Simulation summary

Crystal & Symmetry & Case & Method & Remark & Defect formation enthalpy ΔH$_f$ [eV] \\
\hline
triclinic LaAu$_9$Zn$_3$ & #2 & neutral La$_{\mathrm{Au}}$ center (12-fold site), 26-atom cell, chemical potentials of the pure elements & HSE06 & doubtful: it includes the strain energy of another functional's geometry & 0.03 \\
Pt4PdS8 & R-3m & neutral Pd interstitial, 26-atom cell, from the pure elements & r2SCAN-L & doubtful: it includes the strain energy of another functional's geometry & 0.25 \\
hexagonal Sr$_2$RuGa$_3$ & #194 & neutral V$_{\mathrm{Ru}}$ center, 36-atom cell, chemical potentials of the pure elements & optPBE-vdW & doubtful: it includes the strain energy of another functional's geometry & 1.53 \\
GeSi4C2 & Cm & neutral Si vacancy (site 4 of 8), 42-atom cell, from the pure elements & OFR2 & doubtful: it includes the strain energy of another functional's geometry & -0.10 \\
orthorhombic CsNa$_2$P & #59 & neutral H$_{\mathrm{i}}$ center, 32-atom cell, chemical potentials of the pure elements & PET-MAD-S 1.6 (machine-learned potential) & - & -0.15 \\
tetragonal ZrPd$_6$Zn & #123 & neutral V$_{\mathrm{Zr}}$ center, 32-atom cell, chemical potentials of the pure elements & optB88-vdW & doubtful: it includes the strain energy of another functional's geometry & 4.87 \\
tetragonal TaW$_2$Mo$_4$ & #107 & neutral Ta$_{\mathrm{W}}$ center (8-fold site), 35-atom cell, chemical potentials of the pure elements & AM05 & doubtful: it includes the strain energy of another functional's geometry & -0.56 \\
monoclinic CaSb$_3$ & #12 & neutral V$_{\mathrm{Sb}}$ center (5-fold site), 32-atom host supercell, Sb-rich regime & r2SCAN+rVV10+SOC & doubtful: it includes the strain energy of another functional's geometry & 0.94 \\
trigonal ordered Hf$_{0.75}$Zr$_{0.25}$S$_{1.25}$Se$_{0.75}$ & #156 & neutral S$_{\mathrm{Se}}$ center (site 3 of 3), 36-atom cell, chemical potentials of the pure elements & r2SCAN+D3(BJ) & - & -0.50 \\
tetragonal TiNb$_2$Pt & #131 & neutral V$_{\mathrm{Ti}}$ center, 32-atom cell, chemical potentials of the pure elements & r2SCAN+SOC & doubtful: it includes the strain energy of another functional's geometry & 3.05 \\
orthorhombic Sc$_5$Ga$_2$Te & #69 & neutral V$_{\mathrm{Te}}$ center, 32-atom cell, chemical potentials of the pure elements & r2SCAN-L & doubtful: it includes the strain energy of another functional's geometry & 3.90 \\
tetragonal MoPt$_3$ & #123 & neutral Pt$_{\mathrm{Mo}}$ center, 36-atom host supercell, Mo-rich regime & PET-MAD-S 1.6 (machine-learned potential) & - & 0.94 \\
triclinic Ga$_7$P$_3$AsSb$_3$ & #1 & neutral V$_{\mathrm{Ga}}$ center (site 2 of 7), 42-atom cell, chemical potentials of the pure elements & r2SCAN+D4 & doubtful: it includes the strain energy of another functional's geometry & 3.04 \\
CoPdAu2In & P3m1 & neutral In-on-Au antisite (11-fold site), 30-atom cell, from the pure elements & r2SCAN & doubtful & 0.01 \\
rhombohedral ordered W$_{0.5}$Mo$_{0.5}$Se$_2$ & #160 & neutral V$_{\mathrm{Mo}}$ center, 24-atom cell, chemical potentials of the pure elements & rVV10 & - & 4.59 \\
orthorhombic TiWB$_2$ & #38 & neutral V$_{\mathrm{W}}$ center, 28-atom cell, chemical potentials of the pure elements & PBEsol & - & 4.48 \\